DFT results

When a (010) slab of CuCd2InSe4 in #8 (10.5 Å film) is calculated with HISS, the electron affinity is 4.1 eV. When a (110) slab of BaCaHgBi2 in #36 (9.4 Å film) is calculated with HISS+SOC, the electron affinity is 3.3 eV. We ran HSE06@PBE on the (110) surface of chalcopyrite AgGaS2 in I-42d (12.0 Å film) and found that its electron affinity is 4.0 eV. When a (001) slab of SiSn in #58 (10.6 Å film, hydrogen-capped) is calculated with HSE06, the electron affinity is 3.2 eV. When the (10-11) surface of SrAs2O6 in P63/mcm (3.9 Å film) is calculated with HSE06, the electron affinity is 3.6 eV. When a slab cut parallel to the (110) plane of BaPdS2 (about 11 Å thick) is calculated with HSE06, the electron affinity is 2.6 eV. We ran HISS on an isolated sheet of MoSn4S10 in #12 (2 layers) (remark: doubtful) and found that its electron affinity is 6.2 eV. We ran r2SCAN on a (010) slab of Tl2Te3 in #15 (9.7 Å film) and found that its electron affinity is 3.8 eV. When a (100) slab of Cs2MoOCl5 in #107 (7.2 Å film) is calculated with r2SCAN, the electron affinity is 4.3 eV. We ran PBEsol on a (110) slab of InBN2 in #122 (6.3 Å film) and found that its electron affinity is 4.3 eV. When a (001) slab of UPb2TeO8 in #14 (7.9 Å film) is calculated with LDA+U, the electron affinity is 3.6 eV. When a (11-20) slab of MgPbS2 in #166 (5.8 Å film) is calculated with PBEsol, the electron affinity is 4.0 eV. We ran TASK on a Te atom occupying a Br lattice site in a sheet of Sr2SeBr2 (1 in 14) and found that its electron affinity is 5.3 eV. When a (010) slab of CsVSSe2 in #2 (13.1 Å film) is calculated with r2SCAN+rVV10, the electron affinity is 2.9 eV. When the (100) surface of Ga4GeSb2Te in I-42m (6.0 Å film) is calculated with HISS, the electron affinity is 4.4 eV. We ran HSE06 on a (001) slab of InAlTe3 in #14 (11.1 Å film) and found that its electron affinity is 4.1 eV. When a (110) slab of BaScAuS3 in #63 (11.3 Å film) is calculated with HSE06, the electron affinity is 3.2 eV. When a (010) slab of Ga2GeO5 in #63 (9.8 Å film) is calculated with PBEsol, the electron affinity is 5.6 eV. We ran r2SCAN on a (010) slab of Sr2PbO4-type Cd2SnO4 (9.9 Å film) and found that its electron affinity is 4.9 eV. We ran r2SCAN+SOC on the (10-10) surface of Y3As2Bi in P-3m1 (7.2 Å film) and found that its electron affinity is 3.7 eV. We ran HSE06 on a (010) slab of RbCo3O6 in #12 (8.4 Å film) and found that its electron affinity is 5.2 eV. When an isolated sheet of MgPSe3 is calculated with HISS, the electron affinity is 3.3 eV. When an isolated sheet of Sb2AsSe2 in #12 (1 layer) is calculated with rVV10, the electron affinity is 3.8 eV. When a (110) slab of K2GeF6 in #225 (5.8 Å film) is calculated with PBEsol, the electron affinity is 2.2 eV. We ran HSE06 on a (11-20) slab of KNaGe2As2 in #156 (5.7 Å film) and found that its electron affinity is 2.3 eV. We ran rMS-RPBEl on an isolated sheet of ZrSnS3Se in #31 (3 layers) (remark: doubtful) and found that its electron affinity is 5.9 eV. When a (001) slab of YGaF6 in #225 (8.1 Å film) is calculated with r2SCAN+D3(BJ)-ATM, the electron affinity is 3.2 eV. We ran PBEsol on a (100) slab of Zr2N2O in #139 (10.0 Å film) and found that its electron affinity is 2.7 eV. We ran SG4 on the (010) surface of ScTaCo2Bi2 in Pmn21 (8.6 Å film) and found that its electron affinity is 4.0 eV. We ran PBEsol on a (010) slab of Cu2CdGeSSe3 in #8 (16.0 Å film) and found that its electron affinity is 4.7 eV. When an isolated sheet of Bi2O2BrI in #99 (2 layers) is calculated with HSEsol (remark: doubtful), the electron affinity is 5.0 eV. When a (110) slab of full-Heusler Sr2AuBi (13.9 Å film) is calculated with PBEsol, the electron affinity is 3.1 eV.